First-principles data

* MnFeNi6 (P4/mmm), -2.25% (110) biaxial strain, out-of-plane dimension fixed: DFT-PBEsol mean density of states in a window of roughly ±0.4 eV centred on EF 0.906 states/eV per atom, electron spin polarization in an energy window around EF -14.29 %, maximum site-projected spin moment 3.031 μ_B, ΔE vs. the undeformed cell 18.71 meV/atom, mean biaxial stress (tension positive) -12.80 GPa
* Hf2ZrNbO8 (P-4m2): DFT-r2SCAN (remark: doubtful) mean density of states in a window of roughly ±0.4 eV centred on EF 0.255 states/eV per atom
* Pb3HfNb2O9 (Cmmm), biaxial ε∥ = +2.4%, (001) plane: LAK mean density of states in a window of roughly ±0.4 eV centred on EF 0.313 states/eV per atom
* ordered W0.5Mo0.5Al5 (P312): DFT-PBEsol mean density of states in a window of roughly ±0.4 eV centred on EF 0.191 states/eV per atom